Within r2SCAN+rVV10, CaAuBi in P6_3mc, #186 is found to have a lightness in the CIE L*a*b* color space of 77, an a* coordinate in CIELAB color space of 1, a CIE 1976 b* coordinate of -5 and a C*ab of 5.
Pd2AgZn3 in P4/mmm, #123 was studied in r2SCAN, where its lightness in the CIE L*a*b* color space equals 85, its a* coordinate in CIELAB color space equals 3, its CIE 1976 b* coordinate equals 18 and its C*ab equals 19.
Within r2SCAN, ruthenium (Ru) in Fmm2, #42 is found to have a lightness in the CIE L*a*b* color space of 89, an a* coordinate in CIELAB color space of 1, a CIE 1976 b* coordinate of -1 and a C*ab of 1.
BaSrCuGe3 in Fmmm, #69 was studied in r2SCAN, where its lightness in the CIE L*a*b* color space equals 71, its a* coordinate in CIELAB color space equals -1, its CIE 1976 b* coordinate equals 0.00 and its C*ab equals 1.
CoPt6Zn in P4/mmm, #123 was studied in r2SCAN, where its lightness in the CIE L*a*b* color space equals 86, its a* coordinate in CIELAB color space equals 1, its CIE 1976 b* coordinate equals 4 and its C*ab equals 4.
Within r2SCAN, KTiS2 in R-3m is found to have a lightness in the CIE L*a*b* color space of 51, an a* coordinate in CIELAB color space of -1, a CIE 1976 b* coordinate of -8 and a C*ab of 8.
Au5As in P4/mmm, #123 was studied in r2SCAN, where its lightness in the CIE L*a*b* color space equals 86, its a* coordinate in CIELAB color space equals 0.00, its CIE 1976 b* coordinate equals 12 and its C*ab equals 12.
Within r2SCAN, Gd2Ag in I4/mmm, #139 is found to have a lightness in the CIE L*a*b* color space of 78, an a* coordinate in CIELAB color space of -3, a CIE 1976 b* coordinate of 1 and a C*ab of 3.